Calculated properties

| formula | theory | ΔBE(N 1s) [eV] | ΔE_B(Si 2p) of the right atom [eV] |
|---|---|---|---|
| H3C–Si(CH2)–NH–Si–H surface dimer at a strain of +1.5% | VASP (PBE, half hole) | -0.70 | 0.93 |